Computed values

We ran vdW-DF-cx on La₂SSe₂ in Cmcm (remark: doubtful: it includes the strain energy of another functional's geometry) and found that its formation enthalpy is -2.17 eV atom⁻¹.